Simulation summary

crystal, space group, case, functional, remark, result
alpha-copper gallium oxide, -, "gap: HSE06, wavelength: 290, thickness: 500", "r2SCAN+rVV10 with independent particles and HSE06's gap, where absorption reaches 1 per μm", "by direct transitions alone, 1.93 eV above the indirect gap", E(α = 1 μm⁻¹) 4.43 eV
La2Cu2Cd, P4/mbm, -, DFT-PBEsol, -, calculated energy band gap 0.0 eV